the reactant complex of the gas-phase reaction MoCp2 + cyclo[NHSiH2NHSiH2] → MoH(cyclo[NSiH2NHSiH2])Cp2, triplet; second reactant: a molecular model of a silazane ring of two Si; surface modeled: silicon nitride | PW6B95-D3(BJ)//ωB97X-D3(BJ) (remark: not checked against measurements; a structure keeps a stray imaginary mode) | enthalpy at 298 K with respect to the infinitely separated reactants -24.3 kJ mol⁻¹
fluorinated monoclinic HfO2(001), with 7.6 bridging F per nm², surface Hf atom (bonded to 4 O and 2 F, and to O of the adsorbate; 1.0 Å below the adsorbate-free surface's top heavy atom) beside intact adsorbed iPrOH, coverage 0.95 per nm² | HSE06 ΔSCF on r2SCAN+rVV10 geometries (remark: its lab check passed, but had no case like this; one of several forms of this termination; the surface is metastable, as it has a lower form; its calibration, in a metal, may not carry over; less sure for a transition metal in a compound) | Hf 4f7/2 BE (vs. E_vac of the adsorbate-free surface, one-point calibration to experiment) 22.73 eV
Ga single atom + V_Se(top) in free-standing InSe monolayer, where it lands from above, in a periodic sheet of 63 atoms | HSE06+rVV10 on r2SCAN+rVV10 geometries | HOMO energy relative to the vacuum level on the atom's side -4.90 eV | energy of the lowest unoccupied state referenced to the atom-side vacuum level -4.23 eV
otherwise clean InP(110), reaction CH3* + H* → CH4(g) (recombinative desorption) at two top atoms that face each other across a trough (In-CH3 and P-H), 1.47 nm² cell | RPBE//r2SCAN+rVV10 (remark: not checked against measurements) | E_rxn to fully separated products -0.88 eV | reaction energy, final state = products on the surface before desorption -0.75 eV | E_des of the gaseous product -0.12 eV
gas-phase dissociative electron attachment e⁻ + SiCl3(hfac) → SiCl2(hfac) + Cl⁻, hfac: hexafluoroacetylacetonato | ωB97M-V//ωB97X-D3(BJ) (remark: not checked against measurements) | thermochemical threshold E_th(0 K) -1.11 eV
vapor-phase ligand metathesis of Sn(CH₃)₄ with Si₂H₆ giving SnH(CH₃)₃ and CH₃SiH₂SiH₃ | PW6B95-D3(BJ)//ωB97X-D3(BJ) (remark: not checked against measurements) | ΔH_rxn at 298 K -14.8 kJ mol⁻¹
Al₀.₂₅Ga₀.₇₅N grown pseudomorphically on GaN(0001), Ga atom (bonded to 3 N at 1.93 to 1.94 Å; 2.0 Å from the defect's centre; 4.2 Å into the GaN from the interface at the N face (000-1) of GaN) at an N vacancy (charge +1; 3.6 Å into the GaN from the interface at the N face (000-1) of GaN) in a stack | PBEsol ΔSCF on HSE06 geometries (remark: atoms' shifts narrowly missed their lab check; one small model of the interface; the alloy is an ordered stand-in) | Ga 2p core-level shift relative to the same atom in the defect-free structure 0.51 eV | Ga 2p chemical shift due to initial-state effects, relative to the same atom in the defect-free system 0.91 eV | final-state relaxation contribution to the Ga 2p BE shift vs. the same atom with no defect -0.40 eV
a-In–Ga–Zn–O with cation ratio In:Ga:Zn = 10:1:1, In atom (bonded to 6 O; 3.89 Å from the defect) at an O vacancy holding one H (charge +1; as H on metal; the missing O was bonded to 2 In and 1 Ga; nearest metals Ga at 2.0 Å, In at 2.3 Å, In at 2.7 Å, Zn at 3.7 Å and Ga at 3.8 Å) | r²SCAN (remark: not checked against measurements; a learned potential made the glass; without the cell's charged background, about 0.2 eV higher per unit of positive charge; with the core hole its sign may differ) | initial-state indium 1s core-electron binding energy minus its mean value in the film without defects -0.22 eV | defect-induced initial-state shift in the In 1s binding energy of the same atom 0.10 eV
product complex (PC) for the ligand exchange PtF₆(g) + Al(CH₃)₂Cl(g) → PtClF₅(g) + Al(CH₃)₂F(g), triplet | ωB97X-D3(BJ) | r_Pt–F (bond cleaved in the reaction) 3.83 angstrom | Pt–F Mayer BO (bond cleaved in the reaction) 0.00 | r_Al–Cl (bond cleaved in the reaction) 3.75 angstrom | Al–Cl Mayer BO (bond cleaved in the reaction) 0.00 | distance between the Pt and Cl atoms that become bonded in the reaction 2.20 angstrom | bond order (Mayer) of the Pt–Cl bond formed on going from reactants to products 1.10
pristine Ir(111) slab, band of the antisymmetric Ru-C stretch of CH bonded to two C and Ru (mixed with the skeletal bend at CH bonded to two C and Ru; the higher in wavenumber of 2 such; 3 modes per cell) at the reacting site after the step Ru(EtCp)2 → C14H17Ru* + H* (Ru(EtCp)2 dissociates at a C-H bond of an ethyl's CH3), 1.0 nm² cell | r2SCAN+rVV10 (remark: such values missed their lab check in r2SCAN+rVV10; the product may have lower forms) | harmonic vibrational frequency of the band's lowest mode 422 cm^-1 | highest harmonic frequency in the band 479 cm^-1
Ruddlesden-Popper Sr₄Ti₃O₁₀ with 1 La_Sr + 1 Na_Sr in a supercell of 2 formula units, lowest arrangement found, stress-free, space group P1, the ideal Ruddlesden-Popper cell's axes a ≤ b | LDA (remark: not checked against measurements; the Ruddlesden-Popper cell can't hold tilts that may lower it; the cell is polar, so this may be a frozen ferroelectric's response; includes local shifts around the defects) | ionic polarization P_ion (nominal charges) 4.1 μC cm⁻²
single Al atom adsorbed on the S side of free-standing 2H Janus WSSe monolayer | HSE06 (remark: depends on the cell's size; the carrier is lower when delocalised; such values missed their lab check) | (0/1-) thermodynamic transition level above the valence band edge 2.52 eV | (0/1-) thermodynamic transition level below the conduction band edge -0.28 eV | vacuum-aligned ε(0/-1) -3.29 eV
SiI2 adsorbed on Ni-terminated δ-Ni2Si(100) (axes b < a < c) precovered with 13.4 Si per nm², 1.05 nm² cell | rev-vdW-DF2 (remark: the surface itself rearranges) | net QTAIM charge on the adsorbate -0.19 e | adsorption-induced work function change 0.06 eV | maximum harmonic vibrational wavenumber of the adsorbate 333 cm^-1
biaxially strained GaN(101̄0) (−1.5% in plane, otherwise clean), reaction NH3(g) + CH3* → NH2* + CH4(g) (exchange with a surface group; the molecule's H atom bonds to the surface group's C atom, and the rest of the molecule stays on the surface) at a surface Ga atom, a neighbouring N bears H, 1.28 nm² cell | ωB97M-V//r2SCAN+rVV10 (remark: not checked against measurements; a higher saddle may lie on the way; the barrier may be largely the molecule's release from another site; the saddle covers only a later part of the step) | barrier height referenced to the adsorbed state 1.67 eV | apparent barrier referenced to separated reactants -0.03 eV
HfZrO4 [Pc], W on Hf's site next to a vacancy of O, polar orthorhombic phase, Hf and Zr in alternate (001) planes, charge +3, spin 1/2, on the O site with 2 Hf and 2 Zr at a mean 2.19 Å, about C1 symmetry, nucleus: O with 1 W at 1.81 Å, 1 Hf at 2.38 Å and 1 Zr at 2.40 Å, 1.81 Å from the atom with the most spin | r2SCAN on HSE06 geometries (remark: the sign means little, as η is near 1) | C_Q(¹⁷O) -1.05 MHz
a-GeS₂, reaction S-S + H2O → S-OH + H-S of one molecule with one S-S bond, at one 2.05 Å bond picked as typical, with the attacked S bonded to 1 S and 1 Ge, and the leaving S to 1 S and 1 Ge at an angle of 101° to the bond | transition-state theory on r2SCAN+rVV10 (remark: not checked against measurements; a learned potential made the glass; may be several orders of magnitude too high; the highest of 2 saddles; no tunnelling or back reaction) | intrinsic rate constant at 25 °C with the molecule in place at the bond (log10 of the value in s⁻¹) -34.1 | log10 of the number of reactions per bond per second at 25 °C when equilibrated with the gas at 1 bar -35.1
the reaction CH3NH* → CH3N* + H* on Al-terminated NiAl(100) | optB88-vdW//rev-vdW-DF2 (remark: the same calculation in rev-vdW-DF2 missed its lab check) | intrinsic activation energy of the surface step, from the adsorbed reactant 1.15 eV
cleavage of the Si–N bond of the silicon nitride cluster model SiF₃-NH₂ by H₃PO₄ in aqueous solution, 3 further explicit waters, etchant at 1 mol/L, associative path | PBE0-D3(BJ)/SMD//B3LYP-D4 (remark: this method missed its lab check) | Gibbs energy change from the separated reactants to the first intermediate (adduct) at 25 °C 11.9 kJ mol⁻¹
hydroxylated anatase TiO₂(001) surface (4.7 terminal OH/nm²), surface Ti atom (bonded to 5 O, and to O of the adsorbate; 1.6 Å below the adsorbate-free surface's top heavy atom; one of 3 alike) beside intact adsorbed Hf(OMe)4, coverage 0.78 per nm² | r2SCAN+rVV10 (remark: the real surface's full reconstruction is left out) | length of the shortest titanium–oxygen bond 1.83 angstrom | longest Ti-O bond distance 2.03 angstrom | r(Ti_surf–O_ads) 2.07 angstrom
amorphous Ga-Zn mixed oxide with a molar Ga-to-Zn ratio of 2:1, Zn atom (bonded to 4 O; 3.31 Å from the defect) at interstitial H (charge -1; as a hydroxyl; nearest metals Ga at 2.4 Å, Zn at 2.5 Å, Ga at 2.7 Å, Zn at 2.8 Å and Ga at 2.9 Å) | r²SCAN (remark: such values missed their lab check; a learned potential made the glass; metals trap two of the electrons; includes a lasting rearrangement of the glass) | ⁶⁷Zn quadrupole coupling constant (C_Q) 13.6 MHz | electric-field-gradient (EFG) asymmetry η 0.54
dissociation of adsorbed SiH₃Cl into adsorbed SiH₃ and Cl on the Si-terminated C54-TiSi₂(111) surface precovered with 1.7 C₆H₆/nm², 1.82 nm² cell | harmonic transition-state theory on r2SCAN+rVV10//rev-vdW-DF2 (remark: the same calculation in rev-vdW-DF2 missed its lab check on clean surfaces' barriers; a pose with a barely broken bond is lower; an adsorbed state may be short-lived; only an estimate, as no saddle converged) | log₁₀ of the forward rate constant k_f (s⁻¹) at 200 °C 10.1 | log₁₀ of the forward rate constant k_f (s⁻¹) at 300 °C 10.5 | log₁₀ of the forward rate constant k_f (s⁻¹) at 400 °C 10.8
the reaction (Cp)* → cyclo[CCHCHCHCH]* + H* on Rh(100) | rev-vdW-DF2 (remark: not checked against measurements) | energy change of the surface reaction, each species adsorbed on its own 0.83 eV
zinc-blende CdTe [F-43m], vacancy of Cd next to a vacancy of Cd, charge -2, atom: Te with 1 Te at 2.81 Å and 2 Cd at 2.89 Å, 2.1 Å from the defect | PBEsol ΔSCF on r2SCAN geometries (remark: such values missed their lab check, which had only other elements; less sure, as charge may have moved towards the hole) | Te 3d core-level shift (CLS) referenced to the ideal bulk crystal -0.02 eV
rhombohedral bismuth(III) selenide, nickel interstitial (Niᵢ), with the pure elements as reservoirs | HSE06 (remark: a lower state may be missing; a hybrid suits this metal reservoir poorly; not checked against measurements) | formation energy with the Fermi level at midgap -0.31 eV | favored charge state for the Fermi level at the gap center 2 e | defect formation energy of the +2 charge state for E_F at the valence band edge -1.15 eV | defect formation energy of the +1 charge state for E_F at the valence band edge -0.52 eV
C diffusion within the Σ5 symmetric tilt grain boundary with (310) boundary plane and [001] tilt axis in fcc Cu | PBEsol (remark: the same calculation in r2SCAN missed its lab check) | substitutional C energy relative to the most stable C site there 0.86 eV | energy of C in the interstitial position above its ground-state configuration there 0.00 eV
a vacancy of O at the 180° domain wall on (010) in polar orthorhombic (Pca21) Hf0.5Zr0.5O2, with the tetragonal pattern kept and the polar layers in register, cations ordered in planes that alternate along c, at -1% biaxial strain across the polar axis, charge 0, defect at (0.25, 0.75, 0.25) of the non-polar parent's cell, 3-fold O site, one defect per 53 Å² of wall | r2SCAN on r2SCAN+rVV10 geometries (remark: not checked against measurements; the wall slides freely from some places; the wall is held partway through a step, so it depends on the defects' spacing) | E_b to the domain wall (positive if attractive) 0.090 eV
amorphous Ga-Zn oxide (Ga:Zn = 1:5), O atom (neighbours Zn at 1.87 Å (which has 3 O), Zn at 1.93 Å (4 O), Zn at 1.98 Å (4 O), Zn at 2.29 Å (4 O); 2.61 Å from the defect) at interstitial H (charge -1; as H on metal; nearest metals Zn at 1.7 Å, Zn at 1.7 Å, Ga at 2.9 Å, Zn at 3.2 Å and Zn at 3.2 Å) | HSE06 on r2SCAN geometries (remark: such values missed their lab check; a learned potential made the glass; usually not the lowest form at this charge; the sign means little, as η is near 1) | ¹⁷O quadrupolar coupling constant C_Q 3.76 MHz | electric-field-gradient (EFG) asymmetry η 0.91
2H-aluminum nitride, nitrogen-hafnium pair (Nᵢ–Hf_Al), charge -2, atom: Hf with 5 N at 2.07 to 2.12 Å, part of the defect | HSE06 ΔSCF on r2SCAN geometries (remark: such values missed their lab check, which had only other elements; the frozen core may make Hf's shifts 10 to 20% too large) | Hf 4f BE shift referenced to the hafnium-on-aluminum defect with charge +1 -2.36 eV
gaseous InCl(OH2), name: aquachloroindium | binary-encounter-Bethe (BEB) theory on G0W0 levels//ωB97X-D3(BJ) (remark: this method missed its lab check) | total electron ionization (EI) cross-section maximum 10.8 Å²
tantalum diboride [P6/mmm], interstitial magnesium diffusion | PBEsol on r2SCAN geometries (remark: not checked against measurements) | migration energy in the (001) plane 3.07 eV | upper bound on the 3D migration barrier 3.35 eV | dissolution energy of Mg at the rate-limiting saddle point (reference: bulk magnesium) 13.00 eV | ΔE (true interstitial − most stable form, on a host atom's site) 2.71 eV | migration barrier for purely interstitial diffusion, without occupying a host lattice site 0.37 eV
Si–N acid hydrolysis with H₃O⁺(aq) at Si(NH₂)₂-NH in cyclo-Si(NH₂)₂NH(SiH₂NH)₃ (Si3N4 cluster model), 3 further explicit waters, etchant at 1 mol/L, associative path | PBE0-D3(BJ)/SMD//B3LYP-D4 (remark: this method missed its lab check; probably overstates the barrier, as another protonated group would leave first; ωB97M-V's Si-N barriers are far below those from measured etch rates) | free energy of activation ΔG_act (25 °C, max. rise from reactants or any prior minimum, even off-path) 67.2 kJ mol⁻¹ | base-10 logarithm of the per-bond Eyring rate in s⁻¹ at 25 °C and an etchant concentration of 1 mol L⁻¹ 1.0
single Nb adatom on the W(100) surface | RPBE (remark: the same calculation in r2SCAN+rVV10 missed its lab check on barriers) | minimum activation energy for surface diffusion by hopping 1.580 eV | hopping barrier in the direction with the second-lowest diffusion barrier 2.071 eV | activation energy for adatom exchange with a surface atom 2.052 eV